Calculated properties

Compound  Symmetry  Case  Theory  Remark  Result
In3AlAs4  P-43m, No. 215  Au(In), ordered compound, μi set to the pure elements  rev-vdW-DF2 with HSE06 band edges  not checked against measurements  formation energy with Fermi level in mid gap 1.61 eV; most stable charge with Fermi level in mid gap 0.00 e
YAl3N4  Cm, No. 8  Sr(Y), atomically ordered alloy  DD-RSH-CAM  this method missed its lab check on levels  zero phonon line (electron capture at charge 0) 2.65 eV; relaxation energy (electron capture at charge 0) 0.88 eV; mean phonon energy (electron capture at charge 0) 67 meV; lower bound on the Huang Rhys factor (electron capture at charge 0) 13.2; classical barrier to nonradiative capture (electron capture at charge 0) 0.89 eV; emission peak if radiative (electron capture at charge 0) 1.77 eV
niobium monocarbide (NbC)  Fm-3m, No. 225  boron trapped by the carbon vacancy  PBEsol on rescaled r2SCAN geometries  not checked against measurements  log10 of the vacancies per host atom needed to trap half of the B (100 °C) -41.2; log10 of the vacancies per host atom needed to trap half of the B (400 °C) -22.6; log10 of the vacancies per host atom needed to trap half of the B (800 °C) -14.0
gas-phase dissociative electron attachment e⁻ + MgCp(SiH3) → MgCp + SiH3⁻  -  -  PBE0-D3(BJ)//ωB97X-D3(BJ)  not checked against measurements  thermochemical threshold energy at 0 K 1.23 eV
Y2O3(111) (bixbyite, Ia-3, fluorinated surface, 3.1 F/nm²)  -  reaction Y(TMEDA)* + 3 F* → Y vacancy + YF3(TMEDA)(g) (TMEDA = tetramethylethylenediamine) at a top Y atom (originally bonded to 3 O and 3 F), cell area 1.94 nm²  HSE06-D3(BJ)//r2SCAN+rVV10  not checked against measurements  desorption energy of the etch product 7.47 eV
4H-silicon carbide  -  Al(Si)–Si(C) pair, on the quasi-cubic site of C and the quasi-cubic site of Si, net spin 0 μB at charge +1 and 1 μB at charge 0  r²SCAN  such values missed their lab check  relaxation energy (charge +1, from the geometry of charge 0) 0.37 eV; Huang Rhys factor (charge +1, from the geometry of charge 0) 9.0; effective phonon energy (charge +1, along the +1/0 configuration coordinate) 34 meV; relaxation energy (charge 0, from the geometry of charge +1) 0.43 eV; Huang Rhys factor (charge 0, from the geometry of charge +1) 10; effective phonon energy (charge 0, along the +1/0 configuration coordinate) 35 meV
galena (PbS)  Fm-3m  interstitial Mn  DD-RSH-CAM  this charge state isn't settled  distance from the Mn atom to its nearest neighbour, S (charge +2) 2.48 Å
gaseous MoHCl  -  name: chlorohydridomolybdenum  G0W0@ωB97X-D3(BJ)//ωB97X-D3(BJ)  not checked against measurements  binding energy of occupied level 7 (counted from the highest, with levels of like energy grouped) 11.4 eV; binding energy of occupied level 8 (counted from the highest, with levels of like energy grouped) 12.0 eV; binding energy of occupied level 9 (counted from the highest, with levels of like energy grouped) 12.4 eV; binding energy of occupied level 10 (counted from the highest, with levels of like energy grouped) 12.7 eV; binding energy of occupied level 11 (counted from the highest, with levels of like energy grouped) 23.9 eV
interstitial carbon in an amorphous HfO2 stack between TiN(001) electrodes  -  in the terminating plane of the electrode at interface 1, density 8.6×10¹³ cm⁻²  HSE06  one site in one model; not checked against measurements  formation energy at the electrode's Fermi level (against graphite) 1.80 eV
wurtzite AlN  P63mc  Mg on Al's site next to Si on Al's site, charge +1, spin 1/2, about C1 symmetry, nucleus: Mg with 4 N at 1.98 to 2.24 Å, part of the defect, 2.24 Å from the atom with the most spin  r2SCAN on HSE06 geometries  the isotropic part lacks core polarization  isotropic ²⁵Mg hyperfine coupling a 6.70 MHz; axial ²⁵Mg hyperfine coupling b (A∥ = a + 2b) -1.54 MHz
nickel germanide (NiGe)  Pnma, No. 62  MnP structure with b < a < c, sheared on the (010) plane in the [100] direction, remaining stresses relaxed to zero  r²SCAN  -  volume change (at 18.6% shear strain) 3.0 %; volume change (at 21% shear strain) 3.4 %
fluorinated w-ZnO(10-10), 11.9 F nm⁻²  -  intact adsorbed SiMe3Cl, adsorbed at an areal density of 0.75/nm²  r2SCAN on r2SCAN+rVV10 geometries  the surface is metastable, as it has a lower form; at best metastable, as a reacted form is lower; a bond of the surface opens  shift of the vacuum level by the adsorbate (relative to the adsorbate-free surface) -1.30 eV
aqueous conversion of [Cu(C9H6NO)(H2O)4]⁺ (octahedral, doublet, ligand bound by 1 phenolic O and 1 ring N) to [Cu(C9H6NO)(H2O)3]⁺ (square pyramidal, doublet, ligand bound by 1 phenolic O and 1 ring N)  -  balanced by liquid water; ligand, in any protonation state: 8-hydroxyquinolinate  LC-ωPBE-D3(BJ)/SMD//B3LYP-D4 with no outer waters  not checked against measurements  standard Gibbs energy change at 25 °C -5.8 kJ/mol
hydroxylated monoclinic HfO2(001), with 7.6 bridging OH per nm²  -  reaction O-H* + (O)2Zr(NMe2)2* → (O)3Zr(NMe2)* + HNMe2 (later ligand exchange; following O-H* + Zr(NMe2)4 → O-Zr(NMe2)3* + HNMe2 and then O-H* + O-Zr(NMe2)3* → (O)2Zr(NMe2)2* + HNMe2; the grafted Zr is bonded to three O of the surface), simulation cell of area 1.06 nm²  r2SCAN+rVV10  -  H-N distance at the transition state (a bond that the reaction forms) 1.53 Å; Zr-O distance at the transition state (a bond that the reaction forms) 2.14 Å; O-H distance at the transition state (a bond that the reaction breaks) 1.09 Å; Hf-N distance at the transition state (a bond that the reaction breaks) 4.47 Å; Zr-N distance at the transition state (a bond that the reaction breaks) 2.23 Å; lower bound on the transition state's imaginary frequency 386 cm-1
the reaction BH2OCH(CH2N(CH3)2)(CH3)* → BHOCH(CH2N(CH3)2)(CH3)* + H* on Ni(111)  -  -  harmonic transition-state theory on RPBE//rev-vdW-DF2  a lower, chelated state may have been missed  log10 of the forward rate constant in s⁻¹ (200 °C) 13.0; log10 of the forward rate constant in s⁻¹ (300 °C) 13.1; log10 of the forward rate constant in s⁻¹ (400 °C) 13.1
ZrSiO4 with an amorphous structure  -  one Ne atom, at one cell's bottleneck, in a ring of 3 Zr, 2 Si and 5 O atoms, centred 1.99 Å from the nearest atom of the undisturbed glass, closest contact Ne to O 2.25 Å  PBE0-D3(BJ) on r2SCAN+rVV10 geometries  not checked against measurements; a learned potential made the glass  barrier to permeation (highest point of the easiest path through the glass, relative to the free gas) 1.66 eV; barrier to diffusion (highest point of the easiest path through the glass, relative to the lowest site) 1.56 eV